The reaction Mo(CO)6 → Mo(CO)5* + CO at a full inhibitor layer of trimethoxy(propyl)silane (bound by Si(nPr)(OMe)3 + H* → SiC5H13O2* + CH4O; 2.8 per nm²), less one molecule per cell, on amorphous SiO2 surface with an OH density of 4.1 nm⁻² (A = 1.45 nm², P = 10 Pa) was studied in transition-state theory on ωB97M-V//r2SCAN+rVV10 (remark: not checked against measurements; one patch of a glass that a learned potential made; the slab has a lower form; with estimated vibrations), where its Arrhenius E_a of the reaction from the adsorbed state at 250 °C equals 1.14 eV, its log10 of the rate constant from the adsorbed state in s⁻¹ at 250 °C equals 0.7, its base-10 logarithm of the reverse rate coefficient in s⁻¹ at 250 °C equals 7.1 and its log10 of the reaction probability per impingement at T = 250 °C equals -9.4.